Calculated properties

We ran DD-r2SCAN on a pair made of hydrogen in an interstitial position and interstitial oxygen (H_{i}–O_{i}) in IGZO (P2/m) (cation-ordered structure, total magnetic moment 0 μB for q = +1 and 1 μB for q = 0, metastable configuration at q = +1) (remark: a lower electronic state was found; one charge is never the lowest (negative U); from an extrapolated curve; such values missed their lab check) and found that its relaxation energy in charge state 0, from the equilibrium geometry of charge state +1 is 4.37 eV.

We ran HSE06 on interstitial Au in diamond cubic Si (Fd-3m) (net spin 1 μB at charge 0 and 0 μB at charge -1, in a metastable form at charge 0) (remark: one charge is never the lowest (negative U); such values missed their lab check) and found that its relaxation energy in charge state 0, from the equilibrium geometry of charge state -1 is 0.41 eV.

When a vacant hafnium site (Va_{Hf}) in ferroelectric orthorhombic hafnium oxide (μ_tot(q = -1) = 1 μB, μ_tot(q = -2) = 0 μB) is calculated with HISS (remark: such values missed their lab check), the relaxation energy in charge state -1, from the equilibrium geometry of charge state -2 is 1.64 eV, the S (q = -1, from the q = -2 geometry) is 41, the ħω_eff, charge state q = -1, along the -1/-2 configuration coordinate is 36 meV, the relaxation energy in charge state -2, from the equilibrium geometry of charge state -1 is 1.71 eV, the S (q = -2, from the q = -1 geometry) is 40 and the ħω_eff, charge state q = -2, along the -1/-2 configuration coordinate is 39 meV.

We ran r2SCAN on a vacant aluminum site (Va_{Al}) in sapphire (alumina) (μ_tot(q = 0) = 3 μB, μ_tot(q = -1) = 2 μB) (remark: the spin is unsure; such values missed their lab check) and found that its relaxation energy in charge state 0, from the equilibrium geometry of charge state -1 is 0.60 eV, its S (q = 0, from the q = -1 geometry) is 7.4, its ħω_eff, charge state q = 0, along the 0/-1 configuration coordinate is 55 meV, its relaxation energy in charge state -1, from the equilibrium geometry of charge state 0 is 0.65 eV, its S (q = -1, from the q = 0 geometry) is 8.0 and its ħω_eff, charge state q = -1, along the 0/-1 configuration coordinate is 58 meV.

When a tungsten substitutional on gallium (W_{Ga}) in gallium phosphide (μ_tot(q = +1) = 2 μB, μ_tot(q = 0) = 1 μB) is calculated with HSE06 (remark: such values missed their lab check), the relaxation energy in charge state +1, from the equilibrium geometry of charge state 0 is 0.09 eV, the S (q = +1, from the q = 0 geometry) is 3.3, the ħω_eff, charge state q = +1, along the +1/0 configuration coordinate is 23 meV, the relaxation energy in charge state 0, from the equilibrium geometry of charge state +1 is 0.09 eV, the S (q = 0, from the q = +1 geometry) is 3.3 and the ħω_eff, charge state q = 0, along the +1/0 configuration coordinate is 23 meV.

We ran DD-r2SCAN on a pair made of silicon on the nitrogen site and a vacant nitrogen site (Si_{N}–Va_{N}) in beta-silicon nitride (P6_3/m) (3-fold Si-coordinated N site (mean distance 1.73 Å) and 3-fold Si-coordinated N site (mean distance 1.74 Å), total magnetic moment 0 μB for q = +2 and 1 μB for q = +1, metastable configuration for q = +2) (remark: such values missed their lab check) and found that its relaxation energy in charge state +2, from the equilibrium geometry of charge state +1 is 1.06 eV, its S (q = +2, from the q = +1 geometry) is 24, its ħω_eff, charge state q = +2, along the +2/+1 configuration coordinate is 38 meV, its relaxation energy in charge state +1, from the equilibrium geometry of charge state +2 is 1.16 eV, its S (q = +1, from the q = +2 geometry) is 23 and its ħω_eff, charge state q = +1, along the +2/+1 configuration coordinate is 44 meV.

When a vacant carbon site (Va_{C}) in 4H-silicon carbide (at the k site of C, total magnetic moment 1 μ_B for q = -1 and 0 μ_B for q = -2) is calculated with HISS (remark: one charge is never the lowest (negative U); this level is far from its measurements; such values missed their lab check), the relaxation energy in charge state -1, from the equilibrium geometry of charge state -2 is 0.68 eV, the S (q = -1, from the q = -2 geometry) is 24, the ħω_eff, charge state q = -1, along the -1/-2 configuration coordinate is 25 meV, the relaxation energy in charge state -2, from the equilibrium geometry of charge state -1 is 0.88 eV, the S (q = -2, from the q = -1 geometry) is 22 and the ħω_eff, charge state q = -2, along the -1/-2 configuration coordinate is 38 meV.

We ran DD-r2SCAN on a pair made of a sulfur substitutional on oxygen and a vacant oxygen site (S_{O}–Va_{O}) in alpha-quartz silica (P3_221) (spin-polarized, total moment 1 μB at charge state -1 and 0 μB at charge state -2, not the lowest-energy structure but a metastable one at charge state -2) (remark: the same atoms are lower as another defect; such values missed their lab check) and found that its relaxation energy in charge state -1, from the equilibrium geometry of charge state -2 is 2.31 eV, its S (q = -1, from the q = -2 geometry) is 62, its ħω_eff, charge state q = -1, along the -1/-2 configuration coordinate is 33 meV, its relaxation energy in charge state -2, from the equilibrium geometry of charge state -1 is 1.55 eV, its S (q = -2, from the q = -1 geometry) is 33 and its ħω_eff, charge state q = -2, along the -1/-2 configuration coordinate is 40 meV.